First-principles data

At the r2SCAN level, Ni solute atom at the [001] symmetric tilt Σ5 (210) grain boundary in face-centred cubic Ag (one solute atom per 0.75 nm²) (remark: this method missed its lab check) shows a segregation energy from a substitutional site in bulk Ag (negative if bound) (most stable site) of -0.29 eV.